DFT results

formula  space group  system  functional  remark  result
single gas-phase pair of neutral Zr and Rh atoms  -  state: lowest found, energy reference: free atoms  scalar-relativistic PBE0  not checked against measurements  two-body interaction energy at 0.3 Å separation 10682.8 eV; two-body interaction energy at 0.35 Å separation 7283.2 eV; two-body interaction energy at 0.4 Å separation 5142.4 eV; two-body interaction energy at 0.45 Å separation 3608.9 eV; two-body interaction energy at 0.5 Å separation 2607.2 eV; two-body interaction energy at 0.6 Å separation 1473.3 eV
F interstitial at the Σ5 (210)[001] symmetric tilt GB of CsCl-structured RuAl  -  segregant areal density 0.84 nm^-2  r2SCAN + Landauer transport  this method missed its lab check on pure metals' clean boundaries; may not be converged; the boundary changed form in its last relaxation  solute contribution to the specific grain boundary resistance 0.060 fΩ m²; resistance-area product 1.87 fΩ m²; mean probability of electron backscattering at the interface 71.4 %; area-normalised Landauer conductance, G/A 0.3821 ×10¹⁵ S/m²
gaseous Ga(dmamp)  -  dmamp: 1-dimethylamino-2-methyl-2-propoxo  PBE0-D3(BJ)  -  dipole moment 3.94 D; HOMO energy, E$_{HOMO}$ -5.86 eV; computed E$_{gap}$ (HOMO-LUMO) 5.25 eV; E$_{ZPVE}$ 523.4 kJ mol⁻¹; S°(298 K) 440 J/(mol K); harmonic wavenumber of the strongest infrared band 2996 cm-1
nitrogen at the Σ3 (111) coherent twin boundary with a [1$\bar{1}$0] tilt axis in fcc rhodium  -  segregant areal density 1.33 nm^-2  RPBE  the same calculation in r2SCAN missed its lab check; the solute's site lies off the boundary plane  min. E$_{seg}$, E(most stable segregation site) − E(most stable site in bulk Rh) 0.00 eV
3R-MoS$_2$  -  titanium interstitial  r2SCAN+rVV10  -  Bader charge on Ti for defect charge state q = +2 1.53 e
amorphous InGaZnO4  -  O atom (neighbours Ga at 1.82 Å (which has 3 O), Ga at 1.84 Å (4 O), Zn at 1.99 Å (4 O); 3.09 Å from the defect) at an O vacancy (charge +1; the missing O was bonded to 1 In, 1 Ga and 2 Zn; nearest metals Ga at 1.9 Å, Zn at 2.0 Å, In at 2.5 Å, Zn at 2.6 Å and Zn at 3.3 Å)  r²SCAN  not checked against measurements; a learned potential made the glass; it may ionize in a larger cell; this form is never the stable one in HSE06  Fermi contact coupling A$_{iso}$ of ¹⁷O -38.7 MHz; principal ¹⁷O hyperfine coupling constant of smallest magnitude -31.8 MHz; principal ¹⁷O hyperfine coupling constant of intermediate magnitude -32.2 MHz; oxygen-17 principal hyperfine parameter A of largest magnitude -52.1 MHz
individual C atom on an uncovered TiC(100) substrate  -  -  transition-state theory on RPBE with r2SCAN+rVV10's prefactor  the same calculation in r2SCAN+rVV10 missed its lab check on barriers  hopping rate per path in the easiest direction at 25 °C 1.3e-07 s⁻¹; hopping rate per path in the easiest direction at 100 °C 0.0015 s⁻¹; hopping rate per path in the easiest direction at 250 °C 69 s⁻¹; hopping rate per path in the easiest direction at 400 °C 28000 s⁻¹
ZnO (hexagonal, P63mc) with 2.78% B occupancy on the Zn site (1.2×10²¹ cm⁻³)  -  ordered array of charge-neutral dopants, undoped r2SCAN cell parameters, dopant point group 3m  r²SCAN  not checked against measurements  mean radius R$_1$ of the first coordination shell of B 1.534 angstrom; shortest distance from B to an atom in its first coordination shell 1.526 angstrom; maximum nearest-neighbour distance of B 1.537 angstrom; displacement of the B atom from its ideal lattice site 0.02 angstrom; average nearest-neighbor distance of the replaced atom in the undoped crystal 1.973 angstrom
gas-phase dissociative ionization e⁻ + GeCp(OH) → Ge(OH)⁺ + Cp + 2 e⁻  -  -  ωB97M-V//ωB97X-D3(BJ)  not checked against measurements  thermochemical threshold E$_{th}$(0 K) 9.54 eV
antipolar orthorhombic Pbca HfO$_2$ with a barium cation fraction of 3.12% and a compensating oxygen-vacancy concentration of 1.56% of O sites  -  coherent with the (001) plane of the polar phase at -3% biaxial strain, in its own most stable orientation, one SQS supercell (Hf$_{31}$BaO$_{63}$)  LDA  not checked against measurements  shortest lattice parameter of the pseudocubic cell 4.829 angstrom; intermediate pseudocubic lattice constant 5.046 angstrom; longest pseudocubic lattice constant 5.243 angstrom
amorphous Ta2O5 with 4.7 OH per nm²  -  HfCl4 adsorbed on a full inhibitor layer of trimethoxy(propyl)silane (bound by Si(nPr)(OMe)3 + H* → SiC5H13O2* + CH4O; 1.6 per nm²), less one molecule per cell,, 1.27 nm² cell  transition-state theory on optB88-vdW//r2SCAN+rVV10  not checked against measurements; one patch of a glass that a learned potential made; the slab has a lower form; with estimated vibrations  k$_B$ T² d ln k$_{des}$/dT for molecular desorption at 250 °C 1.73 eV; log10 of the molecular desorption rate constant in s⁻¹ at 150 °C -1.9; log10 of the molecular desorption rate constant in s⁻¹ at 250 °C 2.1; log10 of the molecular desorption rate constant in s⁻¹ at 350 °C 4.7
polar orthorhombic (Pca21) Hf0.5Zr0.5O2 with Ti on 6.25% of the cation sites  -  (001) film at -2% biaxial strain, one quasi-random Hf15Zr15Ti2O64 cell, uniform polarization reversal with oxygen crossing the cation planes, through Pbcm  r2SCAN+rVV10  not checked against measurements  ΔE$_{sw}$ (switching barrier) 117.0 meV per formula unit; E$_{reversed}$ − E$_{initial}$ (dopants fixed in place) 0.5 meV per formula unit; spontaneous polarization P$_s$ (half the switched charge along c) 65.4 μC/cm²
ionizing electron–IrCl(CO)$_2$ collision in the gas phase that yields the IrCl(CO) cation, a neutral CO fragment and 2 free electrons  -  -  PBE0-D3(BJ)//ωB97X-D3(BJ)  not checked against measurements  thermochemical threshold E$_{th}$(0 K) 11.89 eV
B4 ZnO  -  nickel substitutional on zinc, charge +1, spin 3/2, about C3v symmetry, nucleus: Zn with 4 O at 1.96 to 2.03 Å, 3.22 Å from the atom with the most spin, mean of 3 alike  r2SCAN on HSE06 geometries  the isotropic part lacks core polarization  isotropic part of the zinc-67 hyperfine coupling -1.16 MHz; ⁶⁷Zn anisotropic hyperfine constant b (A∥ = a + 2b) 0.31 MHz
diamond cubic Si  Fd-3m  interstitial Pt  DD-RSH-CAM  a lower state may be missing; a further charge may be stable; this method missed its lab check  stable dopant charge state q (the only one) 0.00 e
non-crystalline HfO$_2$ with 6.7 surface OH groups per square nanometer  -  reaction [C6H6N]* + Hf(OtBu)4 → OtBu* + [C6H6N]Hf(OtBu)3 (Hf(OtBu)4 = tetrakis(tert-butoxo)hafnium) at a full inhibitor layer of aniline (bound by aniline + OH* → C6H6N* + H2O; 4.2 per nm²), less one molecule per cell,, A = 1.19 nm² per cell  rev-vdW-DF2//r2SCAN+rVV10  not checked against measurements; an unconfirmed saddle; one patch of a glass that a learned potential made  transition-state energy relative to the separated reactants 1.16 eV